Task: estimate the r2SCAN+rVV10 result for Cs$_2$PdP$_2$ (Cmcm).
Answer: E$_{form}$ -0.43 eV per atom

Q: What does r²SCAN give for Tl$_2$WO$_3$F$_2$ (Pmm2)?
A: The E$_{form}$ is -2.12 eV per atom.

Task: estimate the r²SCAN result for La$_3$Pt$_2$Si (Cmcm).
Answer: E$_{form}$ -1.08 eV per atom

Q: What does r²SCAN give for BaCuSi2P3 (P21/m)?
A: The E$_{form}$ is -0.58 eV per atom.